Simulation summary

H-terminated Ge(001)-(2×1) except at the reaction site, reaction H2O(g) → OH* + H* (dissociative adsorption) at the two atoms of one dimer (bare Ge and bare Ge), 2.56 nm² surface cell by r2SCAN+rVV10 → R(O-Ge) in the transition-state geometry, new bond 1.96 Å, R(H-Ge) in the transition-state geometry, new bond 1.79 Å, TS bond length of the O–H bond that is cleaved 1.36 Å, lower bound on ν_imag at the transition state 1254 1/cm